compound, symmetry, method, result
Ge2(CN2)3, R-3c, DFT-HSE06, theoretical band gap 4.02 eV
KGeNbO5, P-1, DFT-HSE06, theoretical smallest valence-to-conduction band separation at the same k-point 4.76 eV
Cs3GdLu2O6, P6_3/mcm, DFT-r2SCAN, density ρ 7.66 g/cm³; formation energy ΔE_cp relative to the most competing phases 5 meV per atom; cohesive energy 5.49 eV atom⁻¹
BaGa2Te2Se2, Cccm, r2SCAN+rVV10, cell volume per atom 32.1 Å^3/atom